DFT results

- gas-phase reaction SiMe3(SiH3) → SiMe2(SiH3) + Me: r2SCAN-D4//PBE0-D3(BJ) BDE at 298 K 339.6 kJ mol⁻¹